DFT results

Formula & Case & Theory & Zero-point correction to the activation barrier (from the adsorbed state) [eV] & Zero-point correction to the transition-state energy (relative to the separated reactants) [eV] & Zero-point correction to the adsorption energy before reaction [eV] & Zero-point correction to the reaction energy (from the separated reactants to the product) [eV] \\
\hline
Si(100)-(2×1), with one F on each dimer atom & etch step (*Si)2CF2 + HF(g) → (*Si)CHF2 + *SiF (HF breaking the C-Si back bond; once the site has reacted with 1 F2; C in place of the reacting Si atom), 1.18 nm² cell & r²SCAN+rVV10 & -0.11 & -0.05 & 0.06 & 0.15 \\
α-cristobalite SiO2(101) with 4.9 single silanols per nm² & etch step (*O)2ZrF2 + HCl(g) → (*O)ZrClF2···*OH (HCl adding across the Zr-O back bond; once the site has reacted with 1 HF; Zr in place of the reacting Si atom; the site also has a dative bond to *OH), 1.63 nm² cell & r²SCAN+rVV10 & -0.06 & 0.00 & 0.06 & 0.13 \\